First-principles data

LiNa2CuSe2 (P-6m2) by PBEsol → volume 20 Å3/atom
half-Heusler titanium cobalt antimonide (F-43m) by PBEsol → volume 16 Å3/atom
NbP (I41md) by PET-MAD-S 1.6 (machine-learned potential) → volume 16 Å3/atom
SrCaZrPtO₆ (Pmmm) by CHGNet 0.3.0 (machine-learned potential) → volume 14 Å3/atom
In₄P₂AsSb (R3m) by r2SCAN → volume 29 Å3/atom
Al₂GaP₂As (P3m1), -1% strain applied along the [11-20] axis by GFN1-xTB (tight binding) → volume 22 Å3/atom
TaSrSe₂ (P-6m2) by PBEsol → volume 26 Å3/atom
CuC6 (P6/mmm) by LDA → volume 8 Å3/atom